First-principles data

When Fr₂Au₆Se₃S (Cm, no. 8) is calculated with DFT-HSE06 (remark: doubtful: it includes the strain energy of another functional's geometry), the mixing energy relative to FrAu₃Se₂ and FrAu₃S₂ in the P3̄m1 structure is 0.765 meV/atom.